Simulation summary

## F2 on unpassivated, bare Ni(111), coverage 1.20 per nm², reacted: split into 2 × F (on Ni), 1 F-F bond opened
r2SCAN+rVV10 results
shortest F(adsorbate)-Ni(surface) bond length: 1.98 Å